Calculated properties

| formula | symmetry | system | method | remark | result |
|---|---|---|---|---|---|
| dissociative electron ionisation of an isolated BrF molecule into Br⁺, neutral F and 2 outgoing electrons | - | - | CCSD(T)//ωB97X-D3(BJ) | not checked against measurements | thermochemical onset at 0 K 14.17 eV |
| one H atom captured in an O vacancy in a-InGaZnO_x (In:Ga:Zn = 4:2:3) | - | avg. over sites | HISS | a learned potential made the glass; not checked against measurements | insertion energy per H into the vacancy from H2 gas, empty charge state 0, filled charge state +1, EF = CBM (negative means favourable) -0.31 eV; insertion energy per H into the vacancy from H2 gas, empty charge state +2, filled charge state +1, EF = CBM (negative means favourable) -0.95 eV |
| Rh(CH2CHCH2)3* + O* → Rh(CH2CHCH2)2(CH2CHCH)* + OH* over Rh(111) at an O precoverage of 5.1 per nm² | - | surface cell area 1.57 nm² | RPBE//rev-vdW-DF2 | - | barrier height from the separately adsorbed reactants 0.89 eV |
| β-Si3N4(0001) covered with NH2 (6.0 nm⁻²) and NH (6.0 nm⁻²) | - | band of the antisymmetric Si-N stretch of NH bonded to two Si (one mode per cell) at the reacting site after the step N-H* + SiMe2(NMe2)2 → N-SiMe(NMe2)2* + CH4, cell area 1.5 nm² | r²SCAN+rVV10 | such values missed their lab check in r2SCAN+rVV10; the product may have lower forms | harmonic vibrational frequency 943 cm-1 |
| amorphous InGaZnO4 with 6.9 OH per nm² | - | C atom (bonded to 3 H and N; C-N 1.46 Å) of intact adsorbed ZrCp(NMe2)3, coverage 0.86 per nm² | r²SCAN on r²SCAN+rVV10 geometries | one small patch, and a learned potential made the glass; the surface is metastable, as it has a lower form; at best metastable, as a reacted form is lower | Bader charge on C in the ground state 0.34 e; QTAIM charge of C in the presence of the core hole, including the hole's charge -0.79 e; core-hole-induced increase in the adsorbate's Bader electron count (overestimates CT) 0.10 |
| Si DB with three Si nearest neighbours near the interface of Si(001)/SiO2/HfO2 | - | 0.6 Å into the Si from interface 4, the lower (001) face of Si against SiO2, total charge 0, reaction: Si-H + H2O → Si-OH + H2 | HISS | one path at one site in one model; an end point may not be fully relaxed; the path dips below its start; the products have a lower arrangement; not checked against measurements | energy difference between final and initial states, E_f − Ei -0.09 eV |
| tetragonal ZrO2 (P42/nmc) with cation sites 6.25% occupied by Ge and O sites 1.56% vacant, uncompensated | - | cell and ions relaxed to zero stress, single Zr30Ge2O63 SQS cell | DFT-LDA | not checked against measurements | ε∞ (mean) 5.61 |
| interstitial hydrogen in amorphous indium gallium oxide (In:Ga = 2:1) | - | structure 2, 180 atoms per cell, EF = EC, μ = ½E(H2) | r2SCAN meta-GGA | a learned potential made the glass; the activation energy is too high, to judge by measurements | E_form,min + E_mig (long-range), charge +1 0.00 eV |
| thermal ALD of Ni2Si on Ni-terminated δ-Ni2Si(100) (axes b < a < c) from Ni(iPr-dad)2, then SiH3CH3 | - | doses: 10 Pa for 2 s then 100 Pa for 10 s, with 5 s purges, iPr-dad: 1,4-diisopropyl-1,4-diazabutadiene | a mean-field microkinetic model on optB88-vdW//rev-vdW-DF2 (worse than guessing on published processes) | this model missed its lab check; growth from the precursor alone may be false; the model has no sink for the precursor's carbon, so any that stays limits growth; saturation is unsure, as dense layers rebuild the surface; no growth of Ni2Si, with solid C favoured; that may be false, as this functional puts deposition too far uphill | net Ni growth per cycle at 100 °C 0.00 atoms/nm²; net Si growth per cycle at 100 °C 0.00 atoms/nm² |
| (100)-(2×1) Si0.5Ge0.5 with one H on each dimer atom | - | etch step H2O2(g) → H2O (near the surface, with no covalent bond to it) + O (on the site's own Ge and its neighbour Si), with the surface's Ge-Si (the named bond) parted (the first reaction of H2O2 near the Ge-Si dimer bond of (*Si)2(*SiH)GeH), initial first coordination shell of one Si: H at 1.49 Å and Ge at 2.38, 2.39, 2.44 Å, in-plane cell area 1.22 nm² | rev-vdW-DF2//r²SCAN+rVV10 | not checked against measurements; one random arrangement of the alloy | binding energy of the reactant on the surface before reaction (negative if bound) -0.22 eV; reaction energy referenced to the separated reactants -4.46 eV |
| hexagonal ReB2 | - | cell and coordinates from the r²SCAN meta-GGA | DFT (PBEsol) | - | average Fermi velocity 8.23 ×10⁵ m/s |
| free pair of neutral calcium and titanium atoms | - | spin treatment: unrestricted, state: lowest found | scalar-relativistic ωB97M-V | unlike r2SCAN's | number of spin-up minus spin-down electrons with the atoms 0.9 Å apart 2; number of spin-up minus spin-down electrons with the atoms 1.8 Å apart 0.00 |
| monoclinic (P21/c) HfO2 with Cr on 18.8% of the cation sites and compensating vacancies on 4.69% of the O sites | - | stress-free, one quasi-random Hf26Cr6O61 cell | DFT-LDA | the gap is narrow, which makes responses unsure | direction-averaged clamped-strain static permittivity 17.6; smallest principal static relative permittivity, strain-clamped 14.8; middle eigenvalue of the static dielectric tensor at fixed strain 18.4; largest principal low-frequency dielectric constant, clamped (fixed strain) 19.5 |
| amorphous-phase HfSiO4 | - | one H2O molecule, static, min.-energy site, 1 cell, d(center–nearest atom) = 2.01 Å in pristine glass, min. contact d(H···O) = 1.41 Å | r²SCAN+rVV10 | a learned potential made the glass; bonds of the glass change; for the intact gas, which may also react with the glass | harmonic vibrational frequency of the guest's highest mode with the glass atoms frozen 3380 cm-1; 2nd highest harmonic frequency of the guest (host atoms fixed) 2360 cm-1; 3rd highest harmonic eigenfrequency of the guest with the glass immobilised 1520 cm-1; 4th highest harmonic frequency of the guest (host atoms fixed) 1090 cm-1; 5th highest harmonic frequency of the guest (host atoms fixed) 850 cm-1; 6th highest harmonic frequency of the guest (host atoms fixed) 730 cm-1 |
| cubic Nb | Im-3m | Nb vacancy diffusion, diffusion of the material's own atoms | PBEsol on r²SCAN geometries | not checked against measurements | migration energy for three-dimensional diffusion 0.57 eV |
| tetragonal GeO2 | - | v_Ge, charge -2, spin 1, about Ci symmetry, nucleus: Ge with 6 O at 1.87 to 1.94 Å, 3.27 Å from the atom with the most spin, mean of 2 alike | HSE06 hybrid DFT | the isotropic part lacks core polarization | principal HFCC A(⁷³Ge), smallest in magnitude 0.60 MHz; intermediate-magnitude principal value of the ⁷³Ge hyperfine tensor 0.71 MHz; germanium-73 hyperfine interaction along the principal axis of strongest coupling 0.73 MHz |
| an O vacancy near the interface of amorphous HfO2 on amorphous Al2O3 | - | 0.9 Å into the amorphous Al2O3 from interface 1, total charge +1, reaction: H in the O vacancy → the vacancy + H on a nearby anion | HSE06 hybrid DFT | one path at one site in one model; not checked against measurements | forward activation energy 3.03 eV |
| electron-impact cracking of TeCl(NH2) gas to Te(NH2)⁺ + Cl + 2e⁻ | - | - | CCSD(T)//ωB97X-D3(BJ) | not checked against measurements; a ground state's spin is unsure | thermochemical onset at 0 K 10.89 eV |
| gas-phase reaction SiH3(NSi2H6) + H2O → SiH2(NSi2H6)(OH) + H2 | - | NSi2H6: disilylamido | transition-state theory on PBE0-D3(BJ) | not checked against measurements; the barrier from the reactants' complex may be much higher | lg(k′/s⁻¹) at 200 °C and 100 Pa coreactant partial pressure, pseudo-first-order -11.1; lg(k′/s⁻¹) at 300 °C and 100 Pa coreactant partial pressure, pseudo-first-order -8.7; lg(k′/s⁻¹) at 400 °C and 100 Pa coreactant partial pressure, pseudo-first-order -7.1 |
| [Hf(HPO4)(OH)4(H2O)]²⁻(aq) | - | octahedral, singlet, ligand bound by 1 phosphoryl O, protonated at phosphoryl O; ligand, in any protonation state: phosphate | ωB97M-V/SMD//B3LYP-D4 with no outer waters | - | E_HOMO -9.691 eV; lowest unoccupied molecular orbital (LUMO) energy (state may be diffuse) 0.824 eV; gas-to-solution transfer energy (continuum solvent model) -851.1 kJ mol⁻¹; dipole moment relative to the centre of mass 14.38 D |
| gaseous Ge(NMe2)⁻ | - | triplet, anion of: (dimethylamido)germanium | r²SCAN-D4//ωB97X-D3(BJ) | the singlet is spin-contaminated, so the true gap may differ much; a ground state's spin is unsure | triplet-to-singlet electronic energy change 0.16 eV |
| α-quartz SiO2 | P3_221 | Ag_i, total magnetic moment 0 μB for q = +1 and 1 μB for q = 0 | DD-r²SCAN | one charge is never the lowest (negative U); such values missed their lab check | vertical emission energy for recombination of a conduction band electron with the defect in charge state +1 1.07 eV; vertical photoionisation energy for electron release from charge state 0 5.10 eV; classical (Franck-Condon) emission energy for radiative hole capture at charge 0 5.48 eV; optical ionization energy (vertical) for hole detrapping from charge +1 9.51 eV |
| the gas-phase dissociative ionization e⁻ + Hf(OMe)3 → Hf(OMe)2 + OCH3⁺ (rearranged) + 2 e⁻ | - | - | r²SCAN-D4//ωB97X-D3(BJ) | not checked against measurements | thermochemical onset at 0 K 12.63 eV |
| t-ZrO2:Mg (P42/nmc) with 6.25% Mg on the cation sublattice and 3.12% charge-compensating V_O on the O sublattice | - | lattice-matched to the polar phase's (001) plane under +2% biaxial strain, own minimum-energy orientation, cation disorder from a single Zr30Mg2O62 SQS | r²SCAN+rVV10 | the tetragonal cell is distorted, and is tetragonal only on average | effective CN of Mg 4.7; d_mean(Mg), bond length 2.071 Å; effective CN of Zr 6.2; d_mean(Zr), bond length 2.146 Å; effective CN of O 3.2; d_mean(O), bond length 2.144 Å |
| amorphous In-Zn oxide (In:Zn = 1:1) | - | In atom (with a share of the trapped electrons; neighbours O at 2.11, 2.26 and 2.28 Å; nearest metal In at 3.06 Å; 1.67 Å from the defect) at an O vacancy (charge 0; the missing O was bonded to 4 In; nearest metals In at 1.7 Å, In at 2.2 Å, In at 2.3 Å, In at 2.6 Å and Zn at 3.1 Å) | r²SCAN ΔSCF | not checked against measurements; a learned potential made the glass; includes a lasting rearrangement of the glass | ΔBE(In 3d) relative to the In mean in the defect-free film -0.07 eV |
| Os | P63/mmc | free-standing 3.09 nm thick (10-10) film, 26 atomic layers, both faces Os-terminated and cut 0.79 Å above the next layer, 300 K, current along [1-210] | RPBE on rescaled r²SCAN geometries | not checked against measurements; functionals differ widely on its moments | width-normalized ballistic conductance at ΔEF = -0.2 eV 42.3 G₀/nm; width-normalized ballistic conductance at ΔEF = -0.1 eV 44.7 G₀/nm; width-normalized ballistic conductance at ΔEF = +0.1 eV 43.9 G₀/nm; width-normalized ballistic conductance at ΔEF = +0.2 eV 45.4 G₀/nm |
| gas-phase dissociation Sn(NMe2)3⁺ → Sn(NMe2)2⁺ + NMe2 | - | - | ωB97M-V//ωB97X-D3(BJ) | not checked against measurements | reaction energy for dissociation at 0 K 1.62 eV |
| gaseous FeH(CO) | - | name: carbonylhydridoiron | binary-encounter-Bethe (BEB) theory on Hartree-Fock orbitals with an ωB97M-V threshold | not checked against measurements; Hartree-Fock's electronic state may differ from DFT's | electron-impact ionisation rate coefficient for Maxwellian electrons at kT = 2 eV 2e-16 m³/s; electron-impact ionisation rate coefficient for Maxwellian electrons at kT = 3 eV 1.4e-15 m³/s; electron-impact ionisation rate coefficient for Maxwellian electrons at kT = 5 eV 8.4e-15 m³/s; electron-impact ionisation rate coefficient for Maxwellian electrons at kT = 10 eV 4.2e-14 m³/s |
| elementary step AlH2(CH2CHCH2)* → AlH2* + CH2CHCH2* on RhAl(110) with mixed Al/Rh termination | - | - | r²SCAN+rVV10//rev-vdW-DF2 | this method puts whole depositions too far uphill | reaction energy with each species adsorbed separately -0.12 eV |
| Ru(C2H4)Cl(CO)3 adsorbed on the Ru(0001) surface | - | - | optB88-vdW//rev-vdW-DF2 | the same calculation in rev-vdW-DF2 missed its lab check; a ligand is bound by another atom than usual; some starts fell apart, so it may be short-lived | ΔEf (vs. Ru(s), CH4(g), H2O(g), HCl(g), H2(g)) 3.23 eV |
| gaseous Si(SiH3)F3 | - | name: trifluoro(silyl)silane | PBE0-D3(BJ)//ωB97X-D3(BJ) | - | vertical ionization energy 11.64 eV; AIE 10.43 eV |
| amorphous indium gallium zinc oxide with an atomic ratio of In:Ga:Zn = 2:1:1 | - | In atom (bonded to 6 O at 2.08 to 2.37 Å), defect-free, melt-quenched sample 5 | LAK on r²SCAN geometries | such values missed their lab check, which had only other elements; a learned potential made the glass | QCC C_Q for In-115 177 MHz |